Computed values

Calculations on Al in place of N in the a-HfO₂ stack between TiN(001) electrodes, with an added 5.2 O/nm² (0.7 Å from the outermost atomic plane of the electrode at interface 1, coordinated by 1 Hf and 5 Ti, 8.6×10¹³ cm⁻²) with LAK (remark: one site in one model; the defect moves or rebonds away from this site; includes another atom's leaving its site) yield a Bader charge of the Al atom of 1.90 e.
With r2SCAN+rVV10, we obtain for a top Al atom (originally bonded to 2 O and 2 F) carrying 2 CH3 (the surface has 2 F fewer) on amorphous Al2O3 with 7.2 F per nm² (1.11 nm² cell) (remark: a state may be metastable; one patch of a glass that a learned potential made; the surface is metastable, as it has a lower form) a Bader charge of the Al atom of 2.46 e, a total Bader charge of the ligands of -1.55 e, an outward displacement of the Al atom of 0.61 Å, a length of the Al atom's shortest bond to the surface of 1.86 Å and a number of the Al atom's remaining bonds to the surface of 2.
Calculations on Al substituting for Ti in rutile (TiO₂) with DFT-r2SCAN yield a Bader charge of the Al atom (defect charge -1) of 2.60 e.
With DFT-HSE06, we obtain for Al on Mo's site in a stack of monoclinic HfO2(010) between Mo(110) electrodes (outermost electrode layer at interface 1, site coordinated by 10 Mo + 1 O, 9.4×10¹³ cm⁻²) (remark: one site in one model) a Bader charge of the Al atom of 1.17 e.
Calculations on the added Al atom (originally bonded to 5 F) carrying 3 Br (the surface has 3 F fewer) on α-AlF3(01-12) with one added AlF3 unit (1.92 nm² cell) with r2SCAN+rVV10 (remark: a state may be metastable) yield a Bader charge of the Al atom of 2.48 e, a total Bader charge of the ligands of -2.29 e, an outward displacement of the Al atom of 0.37 Å, a length of the Al atom's shortest bond to the surface of 1.80 Å and a number of the Al atom's remaining bonds to the surface of 2.
Calculations on Al on Ti's site in a stack of monoclinic HfO2(001) between Ti3AlC(001) electrodes (in the electrode's outer plane at interface 1, at a site bonded to 4 Al + 1 C + 1 O, 7.5×10¹³ per cm²) with DFT-PBEsol (remark: one site in one model) yield a Bader charge of the Al atom of 1.39 e.
Calculations on one Al atom replacing W in the W(110)/a-HfO₂/W(110) structure with 6.2 added O per nm² (outermost electrode layer at interface 1, site coordinated by 2 O + 6 W, 8.8×10¹³ cm⁻²) with DFT-HSE06 (remark: one site in one model) yield a Bader charge of the Al atom of 1.82 e.
Calculations on an interstitial Al atom in alpha-Si₃N₄ with DFT-r2SCAN yield a Bader charge of the Al atom (defect charge +3) of 2.48 e, a Bader charge of the Al atom (defect charge +2) of 1.75 e, a Bader charge of the Al atom (defect charge -2) of 2.52 e and a Bader charge of the Al atom (defect charge -3) of 2.52 e.
With r2SCAN+rVV10, we obtain for an interstitial Al atom in ZnTe (remark: this charge state isn't settled) a Bader charge of the Al atom (defect charge +3) of 2.06 e and a Bader charge of the Al atom (defect charge -1) of 1.20 e.
With DFT-r2SCAN, we obtain for Al substituting for Ge in GeSi₃ (P4̄m2) (ordered alloy) (remark: may be far off, from a poor partition) a Bader charge of the Al atom (defect charge -1) of 1.99 e.
With DFT-r2SCAN, we obtain for Al on Ga's site in zinc-blende GaP (F-43m) a Bader charge of the Al atom (defect charge 0) of 2.22 e.
Calculations on the Al_N defect in an MIM stack of orthorhombic Hf₀.₅Zr₀.₅O₂ between TiN(111) electrodes with an excess of 5.6 O/nm² (electrode plane in contact with the oxide, interface 1, first shell of 6 Ti, defect coverage 6.3×10¹³ cm⁻²) with DFT-PBEsol (remark: one site in one model; the defect moves or rebonds away from this site) yield a Bader charge of the Al atom of 1.62 e.
With DFT-PBEsol, we obtain for Al in place of Ta in the a-Al₂O₃ stack between TaN(001) electrodes, with an added 4.8 O/nm² (outermost electrode layer at interface 1, site coordinated by 5 N + 1 O, 8.0×10¹³ cm⁻²) (remark: one site in one model) a Bader charge of the Al atom of 2.45 e.
Calculations on one Al atom replacing Ru in the Ru(0001)/a-SiO₂/Ru(0001) structure with 1.1 added O per nm² (outermost electrode layer at interface 1, site coordinated by 1 O + 9 Ru, 10.5×10¹³ cm⁻²) with DFT-PBEsol (remark: one site in one model) yield a Bader charge of the Al atom of 1.75 e.
Calculations on a neutral Al atom on Ga's site in H-precovered GaN(0001) (three out of four top-layer atoms carry H, 1.05 nm² simulation cell) with r2SCAN+rVV10 yield a Bader charge of the Al atom (in the top atomic layer (a covered site)) of 2.44 e, a Bader charge of the Al atom (in the top atomic layer (a threefold site)) of 2.45 e, a Bader charge of the Al atom (in the third atomic layer) of 2.50 e and a Bader charge of the Al atom (in the fifth atomic layer) of 2.50 e.
With DFT-PBEsol, we obtain for Al on W's site in a stack of orthorhombic Hf0.5Zr0.5O2 between W(001) electrodes (outermost electrode layer at interface 1, site coordinated by 2 Hf + 8 W, 7.5×10¹³ cm⁻²) (remark: one site in one model) a Bader charge of the Al atom of 0.50 e.
With r2SCAN+rVV10, we obtain for Al substituting for As in alpha-As₂Te₃ (C2/m) (Wyckoff letter i, multiplicity 4, bonded to 6 Te, mean bond length 2.88 Å) a Bader charge of the Al atom (defect charge 0) of 1.97 e.
Calculations on an interstitial Al atom in alpha-GeTe (R3m) with r2SCAN+rVV10 (remark: the guest may have taken a host atom's site; this charge state isn't settled) yield a Bader charge of the Al atom (defect charge -1) of 1.79 e.
With DFT-PBEsol, we obtain for substitutional Al on the Ta site in the TaC(001)/m-HfO₂(001)/TaC(001) metal–insulator–metal stack (outermost electrode layer at interface 1, site coordinated by 5 C + 1 O, 7.5×10¹³ cm⁻²) (remark: one site in one model; includes another atom's leaving its site) a Bader charge of the Al atom of 2.27 e.
With LAK, we obtain for Al in place of Ti in the a-Ta₂O₅ stack between TiN(001) electrodes, with an added 5.2 O/nm² (outermost electrode layer at interface 1, site coordinated by 5 N + 1 O, 8.6×10¹³ cm⁻²) (remark: one site in one model) a Bader charge of the Al atom of 2.55 e.
Calculations on a top Al atom (originally bonded to 4 F and 2 O) carrying 2 acac (the surface has 2 F fewer) on amorphous AlOF (rebuilt surface, 1.39 nm² simulation cell) with r2SCAN+rVV10 (remark: a state may be metastable; one site of one small amorphous model) yield a Bader charge of the Al atom of 2.62 e, a total Bader charge of the ligands of -1.71 e, an outward displacement of the Al atom of 0.03 Å, a length of the Al atom's shortest bond to the surface of 1.81 Å and a number of the Al atom's remaining bonds to the surface of 4.
With LAK, we obtain for substitutional Al_Ta in the TaN(001)-electrode/a-HfO₂/TaN(001)-electrode stack (outermost electrode layer at interface 1, site coordinated by 5 N + 1 O, 8.0×10¹³ cm⁻²) (remark: one site in one model) a Bader charge of the Al atom of 2.51 e.
With DFT-HSE06, we obtain for Al on Ti's site in a stack of amorphous HfO2 and amorphous SiO2 between TiN(001) electrodes with 1.7 more O per nm² (in the electrode's outer plane at interface 1 (with the amorphous HfO2), at a site bonded to 5 N + 1 O, 8.6×10¹³ per cm²) (remark: one site in one model) a Bader charge of the Al atom of 2.54 e.